First-principles data

Task: estimate the HSE06 on r²SCAN geometries result for an O atom (bonded to 1 Ga and 3 Zn; to 1 Ga and 2 Zn without the defect; 2.59 Å from the defect) at an O vacancy (charge 0; the missing O was bonded to 1 Ga and 3 Zn; nearest metals Ga at 1.4 Å, Zn at 1.7 Å, Zn at 1.8 Å, Zn at 2.5 Å and Zn at 3.5 Å) in amorphous mixed oxide of indium, gallium and zinc in the atomic proportions 1:3:6 (remark: such values missed their lab check; a learned potential made the glass).
Answer: electric quadrupole coupling constant C_Q of the O-17 nucleus 4.69 MHz

Task: estimate the HSE06 result for a magnesium-for-aluminum substitution neighboring a calcium-for-aluminum substitution in corundum (aluminum(III) oxide) (charge -1, spin 1/2, about C1 symmetry, nucleus: Ca with 6 O at 2.08 to 2.33 Å, part of the defect, 2.12 Å from the atom with the most spin) (remark: the isotropic part lacks core polarization).
Answer: ⁴³Ca Fermi-contact hyperfine constant -14.3 MHz and anisotropic ⁴³Ca hyperfine constant b (A∥ = a + 2b) -4.27 MHz

Q: What does r2SCAN give for a Ga atom (bonded to 5 O; 2.41 Å from the defect) at interstitial H (charge -1; as a hydroxyl; nearest metals Ga at 2.4 Å, Ga at 2.4 Å, In at 2.8 Å, Ga at 2.9 Å and Ga at 3.0 Å) in amorphous In-Ga-Zn oxide (In:Ga:Zn = 1:2:1) (remark: such values missed their lab check; a learned potential made the glass; it may ionize in a larger cell; metals trap two of the electrons, and in HSE06 such forms are almost never as stable as charge +1; includes a lasting rearrangement of the glass)?
A: The gallium-71 quadrupolar coupling C_Q is 26.0 MHz and the quadrupolar asymmetry parameter η_Q is 0.76.

Q: What does ωB97M-V//r²SCAN+rVV10 give for the reaction Hf(HCOO)3* + F* → Hf vacancy + HfF(HCOO)3(g) at a top Hf atom (originally bonded to 6 F) on amorphous HfOF2 (a-HfOF2) (surface area of 1.39 nm² per cell) (remark: not checked against measurements; one site of one small amorphous model)?
A: The E_des of the etch product is 4.33 eV.

Task: estimate the TASK on r²SCAN geometries result for GaSb (F-43m) with Se on 1.56% of the Sb sites (2.7×10²⁰ cm⁻³) (periodic array of neutral dopants, at the undoped r2SCAN+rVV10 lattice, no spin-orbit coupling) (remark: not checked against measurements).
Answer: change in VBM energy due to doping, with the host atom cores as reference -0.041 eV, band-unfolding weight of the VBM state 98 %, projection of the VBM state onto Se 0.5 %, CBM energy of the doped crystal relative to the pristine CBM, after alignment at the host cores -0.250 eV, unfolded weight at the conduction band edge E_c 53 % and Se-projected weight of the conduction-band edge 3.9 %

Task: estimate the PBEsol on HSE06 geometries result for Ge on C's site next to interstitial C in C (Fd-3m) (charge +1, spin 1/2, about C1 symmetry, nucleus: C with 4 C at 1.52 to 1.56 Å, 2.28 Å from the atom with the most spin).
Answer: ¹³C Fermi contact term a 14.8 MHz, b(¹³C) (where A∥ = a + 2b) 1.78 MHz and net spin within the atom's Voronoi cell 0.012 electrons

Q: What does r²SCAN+rVV10 give for planar-constrained hexagonal h-AlN with 12.5% of the cations replaced by Li and 12.5% by P (zero pressure, one Al36Li6P6N48 SQS)?
A: The average AIM (Bader) charge of Al is 2.52 e, the average AIM (Bader) charge of P is 3.38 e, the average AIM (Bader) charge of Li is 0.87 e and the average AIM (Bader) charge of N is -2.42 e.

Q: What does RPBE at r²SCAN's lattice give for Mn on Ga's site next to interstitial Be in wurtzite GaN (P63mc) (charge +2, Cs symmetry, local vibrational mode: the 3rd highest of 7, mostly of atoms other than the defect's Be, in a phonon gap) (remark: its lab check passed, but had no case like this)?
A: The harmonic frequency is 504 cm⁻¹.

Q: What does ωB97M-V/SMD//B3LYP-D4 give for Hf-O bond breaking by H2O in the water-solvated Hf(OH)3-OHf(OH)3 cluster model of HfO2 (hydrolysis route, +1 explicit H2O, neat water) (remark: this method missed its lab check; the change with temperature is unreliable; the metal has fewer neighbors than in many solids, so may react far more easily than its film; the metal may hold too few waters; ωB97M-V's barriers on metals are below measured ones; forms with a further bridge, which can be much lower, were left out)?
A: The Gibbs free energy barrier at 80 °C (largest rise from the reactants or any preceding minimum) is 46.3 kJ/mol, the log10 of the Eyring rate constant per bond (s⁻¹) in pure water at 80 °C is 6.0, the Gibbs free energy barrier at 160 °C (largest rise from the reactants or any preceding minimum) is 46.7 kJ/mol and the log10 of the Eyring rate constant per bond (s⁻¹) in pure water at 160 °C is 7.3.

Task: estimate the HSE06 on r²SCAN geometries result for an O atom (bonded to 2 In and 1 Ga; 3.94 Å from the defect) at an O vacancy holding two H (charge 0; as two H on metals; the missing O was bonded to 3 In and 1 Ga; nearest metals In at 2.1 Å, Ga at 2.2 Å, In at 2.4 Å, In at 2.4 Å and Ga at 3.7 Å) in amorphous In-Ga-Zn oxide (In:Ga:Zn = 3:2:1) (remark: such values missed their lab check; a learned potential made the glass).
Answer: electric quadrupole coupling constant C_Q of the O-17 nucleus 4.57 MHz

Q: What does r²SCAN on r²SCAN+rVV10 geometries give for a Si atom (in H2ISi; bonded to 2 H and I, and to O of the surface) of reacted SiH2I2 (split into H2ISi (on O) and I (on Ti)) on hydroxylated anatase TiO2(001), with 4.7 terminal OH per nm² (coverage 0.78 per nm²) (remark: the real surface's full reconstruction is left out; other products may be lower)?
A: The ground-state partial charge on Si from Bader analysis is 2.67 e, the Bader charge of Si with the core hole (hole charge included) is 1.91 e and the number of electrons gained by the adsorbate on core-hole formation from Bader analysis, which overestimates the charge transfer is 0.33.

Q: What does r2SCAN give for hydrogen interstitial (H_i) in a-In-Ga-Sn-O with In:Ga:Sn = 4:1:1 (average over sites, Fermi energy at the conduction band bottom, with respect to ½H2) (remark: a learned potential made the glass; not checked against measurements)?
A: The defect formation energy E^f[X^q] for q = +1 is -1.33 eV and the formation energy E_f of the -1 charge state (-1 state restricted to the hydride) is 1.69 eV.

Task: estimate the r²SCAN+rVV10 result for the etch step (*O)2Si(OH)2 + H2O(g) → (*O)Si(OH)3 + *OH (H2O breaking the Si-O back bond, with a neighbouring group of the surface as the proton's relay; once the site has reacted with 1 H2O) on amorphous SiO2 with 1.4 × 10¹⁴ free OH groups/cm² (Si site with initial Si-O bond lengths of 1.61, 1.62, 1.63 and 1.63 Å, cleavage of the 1.63 Å bond, 1.45 nm² surface cell) (remark: not checked against measurements; one patch of a glass that a learned potential made; one site of one small amorphous model; the surface is metastable, as it has a lower form).
Answer: E_ads of the reactant (negative if bound) -0.63 eV, ΔE (separated reactants → product) -0.23 eV and reaction energy at the most favourable site found (product relative to separated reactants) -0.42 eV

Task: estimate the r²SCAN+rVV10 result for the band of the Mo-O stretch of O bonded to Mo and Ru (one mode per cell) at the reacting site after the step MoO2Cl* → MoO2* + Cl* (earlier: MoO2Cl2 dissociates at its bond to Cl) on clean (0001) surface of ruthenium (in-plane cell area of 1.0 nm²) (remark: such values missed their lab check in r2SCAN+rVV10; the product may have lower forms).
Answer: harmonic vibrational frequency 751 cm⁻¹

Task: estimate the ωB97X-D3(BJ) result for the gas-phase oxidative addition Rh(MeCp) + CH3OH → RhH(CH3O)(MeCp).
Answer: entropy of reaction at 298 K and 1 bar -173.8 J/(mol K) and ΣZPE(products) − ΣZPE(reactants) -0.2 kJ/mol

Q: What does ωB97M(2) with measured sublimation enthalpies give for the reaction 1/2 [Cu(Me-amd)]2(g) + 1/2 Al(CH3)3(g) → Cu(s) + 1/2 Al(Me-amd)(CH3)2(g) + 1/2 HMe-amd(g) + 1/4 C2H4(g) (HMe-amd: N,N'-dimethylacetamidine, Me-amd: N,N'-dimethylacetamidinate) (remark: the same calculation in ωB97M-V missed its lab check)?
A: The enthalpy of reaction at 298 K is -0.73 eV.

Q: What does HSE06 ΔSCF on r²SCAN+rVV10 geometries give for a C atom (in C8H25HfN4; bonded to 3 H and N; one of 8 alike) of reacted Hf(NMe2)4 (turned into C8H25HfN4 (with H from the slab, on O)) on hydroxylated wurtzite ZnO(10-10) with 3.0 terminal OH, 3.0 bridging OH and 3.0 H2O per nm² (areal coverage of 0.75 per square nanometer) (remark: not checked against measurements; other products may be lower)?
A: The C 1s core-level shift (CLS) vs. C bonded to 3 H and N in gas-phase TDMAH, averaged over 8 such atoms is -0.51 eV.

Q: What does DD-PBE0 on HSE06 geometries give for vanadium (V, which isn't a vacancy) on Hf's site in monoclinic HfO2 (P21/c) (charge -2, spin 3/2, about C1 symmetry, nucleus: V with 6 O at 2.04 to 2.29 Å, part of the defect and with the most spin) (remark: transition-metal guests' couplings missed their lab check; the orbital term is left out, and may be large)?
A: The isotropic ⁵¹V hyperfine coupling constant is -145 MHz and the ⁵¹V anisotropic hyperfine coupling constant b (A_∥ = A_iso + 2b) is 5.32 MHz.

Task: estimate the LAK ΔSCF on r²SCAN geometries result for a Ga atom (with a share of the trapped electrons; neighbours O at 1.85, 1.86 and 1.90 Å; nearest metal In at 2.60 Å; 3.16 Å from the defect) at interstitial H (charge -1; as a hydroxyl; nearest metals Ga at 2.6 Å, In at 2.7 Å, Ga at 2.8 Å, Ga at 2.9 Å and Ga at 3.2 Å) in amorphous In-Ga-O with In:Ga = 1:5 (remark: not checked against measurements; a learned potential made the glass; metals trap two of the electrons, and in HSE06 such forms are almost never as stable as charge +1; includes a lasting rearrangement of the glass; without the cell's charged background, about 0.2 eV higher per unit of positive charge).
Answer: Ga 2p chemical shift in binding energy, referenced to the average of all Ga sites in the defect-free film -0.92 eV

Q: What does r²SCAN+rVV10 on r²SCAN geometries give for the recoil ejection of H from the surface of (111)-oriented Si slab with each top Si atom singly terminated by H (1.15 nm² cell at 0 K, topmost H with 1 H-Si bond to the surface, kick at 50° from the outward normal and a random open azimuth) (remark: the same calculation in r2SCAN missed its lab check on differences between elements' cohesive energies)?
A: The ΔE for removal of neutral H to infinity (all atoms frozen) is 3.52 eV.

Task: estimate the PBEsol result for randomly distributed substitutional Pd on Ni sites in NiSi (nickel monosilicide) (Pnma, no. 62) (c = 3.1/100 per lattice site, or 6% relative to Ni sites only).
Answer: RMS atomic displacement from lattice sites 0.05 angstrom and largest principal strain against the perfect crystal at equal volume, in any cell, uncertain by up to 2 points 0.9 %

Task: estimate the ωB97M-V//ωB97X-D3(BJ) result for the gas-phase reaction CrO2Cl2 + CH3OH → CrO2(CH3O)Cl + HCl (remark: this method missed its lab check on activation energies).
Answer: enthalpy of the singlet transition state relative to the separated reactants at 298 K 58.3 kJ/mol

Q: What does r²SCAN+rVV10 give for a short-circuited Nb(110)/Hf0.5Zr0.5O2(001)/Nb(110) capacitor with a polar Pca2_1 film (8 cation planes thick, ordered alloy, bcc Nb strained to fit the film, abrupt single-domain model, polarization counted from cubic fluorite, polarized from bottom to top, with one O moved from the film's outermost layer into the electrode at the bottom interface, one per 79 Å², neutral cell, planes counted from the interface that the polarization points away from) (remark: not checked against measurements)?
A: The mean QTAIM charge of the cations in cation plane 7 is 2.66 e and the mean QTAIM charge of the cations in cation plane 8 is 2.15 e.

Task: estimate the r²SCAN+rVV10 result for a Cl atom (bonded to Al, and to Ta of the surface) of intact adsorbed AlMe2Cl on clean c-TaN(100) with a distorted structure (areal coverage of 0.65 per square nanometer) (remark: the thin slab distorts; the surface is metastable, as it has a lower form).
Answer: length of the Cl–Al bond 2.27 angstrom, length of the Cl-Ta bond to the substrate 2.61 angstrom and height h above the top non-H atom of the adsorbate-free slab 2.0 angstrom

Task: estimate the r2SCAN result for a Ga atom (bonded to 4 O; 3.25 Å from the defect) at interstitial H (charge -1; as H on metal; nearest metals Zn at 1.6 Å, Zn at 1.7 Å, Zn at 2.8 Å, Zn at 3.1 Å and Zn at 3.2 Å) in amorphous Ga-Zn-O with Ga:Zn = 1:5 (remark: such values missed their lab check; a learned potential made the glass; usually not the lowest form at this charge; includes a lasting rearrangement of the glass).
Answer: gallium-71 quadrupolar coupling C_Q -13.6 MHz and quadrupolar asymmetry parameter η_Q 0.48

Q: What does HSE06 on r²SCAN geometries give for Nb dopant on the Si sublattice at the C core of the 90° Shockley partial on the basal plane in SiC (carborundum) (P63mc, no. 186) (4H polytype, Burgers vector 1/3⟨1-100⟩, line along ⟨11-20⟩, glide plane (0001), core structure: glide set, with the single-period reconstruction, one defect per 12.3 Å of line) (remark: the same calculation in r2SCAN missed its lab check in Si)?
A: The E_b to the dislocation (E_b > 0 attractive), E_F at midgap, q_core = 0, q_bulk = +1 is 1.50 eV, the segregation energy to the dislocation for charge state +1, sign chosen so that positive means attraction is 1.48 eV, the segregation energy to the dislocation for charge state 0, sign chosen so that positive means attraction is 2.02 eV and the segregation energy to the dislocation for charge state -1, sign chosen so that positive means attraction is 3.23 eV.

Task: estimate the optB86b-vdW on r²SCAN geometries result for Ge in solid solution in Zr (zirconium) (P63/mmc, no. 194) (remark: the same calculation in r2SCAN missed its lab check on differences between solutes).
Answer: activation energy for vacancy-mediated diffusion at equilibrium, referenced to the most stable site 3.04 eV

Q: What does LAK on r²SCAN geometries give for an O atom (bonded to 3 Ga; 3.56 Å from the defect) at an O vacancy holding one H (charge -1; as H on metal; the missing O was bonded to 1 In and 2 Ga; nearest metals Ga at 1.8 Å, In at 2.1 Å, Ga at 2.4 Å, In at 3.0 Å and Ga at 3.6 Å) in amorphous In-Ga-O with In:Ga = 1:2 (remark: such values missed their lab check; a learned potential made the glass; it may ionize in a larger cell; metals trap two of the electrons, and in HSE06 such forms are almost never as stable as charge +1)?
A: The electric quadrupole coupling constant C_Q of the O-17 nucleus is 5.26 MHz.

Q: What does r²SCAN+rVV10 give for a free-standing (001) film of 6 cation layers cut from monoclinic (P21/c) ZrO2 (2×1 cell, bare, doped with 1 Sn for Zr per 54 Å² cell, dopants in the outermost cation layer) (remark: not checked against measurements)?
A: The mean Δ bond vector, doped vs undoped, in cation layer 1 from the dopant-side face is 0.07 angstrom, the mean Δ bond vector, doped vs undoped, in cation layer 2 from the dopant-side face is 0.05 angstrom, the mean Δ bond vector, doped vs undoped, in cation layer 3 from the dopant-side face is 0.02 angstrom, the mean Δ bond vector, doped vs undoped, in cation layer 4 from the dopant-side face is 0.01 angstrom, the mean Δ bond vector, doped vs undoped, in cation layer 5 from the dopant-side face is 0.01 angstrom and the mean Δ bond vector, doped vs undoped, in cation layer 6 from the dopant-side face is 0.00 angstrom.

Q: What does DD-RSH-CAM give for a palladium interstitial defect in trigonal tellurium (P3121, no. 152)?
A: The closest palladium–tellurium distance, charge state 0 is 2.68 angstrom.

Q: What does r²SCAN+rVV10 on rev-vdW-DF2 geometries give for an ordered monolayer of the phosphonic acid C11H26NO3P (R-PO(OH)2 → RPO3H* + ½ H2, R = 11-aminoundecyl) on (111) face of bare platinum (4.28 molecules/nm², 2 per cell) (remark: not checked against measurements)?
A: The monolayer formation energy per molecule from the uncoated substrate and the vapor (negative values favorable) is -1.93 eV and the substrate work function before coating is 5.84 eV.

Q: What does r2SCAN give for a Zn atom (bonded to 4 O; 2.29 Å from the defect) at an O vacancy with one H 3.3 Å away (charge -1; as H on metal; the missing O was bonded to 3 In and 1 Zn; the metals nearest to the vacant site are In at 1.7 Å, In at 2.1 Å, In at 2.5 Å, In at 2.7 Å and Zn at 3.7 Å) in amorphous In-Ga-Zn oxide (In:Ga:Zn = 3:1:2) (remark: such values missed their lab check; a learned potential made the glass; it may ionize in a larger cell; metals trap two of the electrons, and in HSE06 such forms are almost never as stable as charge +1)?
A: The ⁶⁷Zn NMR quadrupolar coupling parameter C_Q is -22.3 MHz and the quadrupolar asymmetry parameter η_Q is 0.54.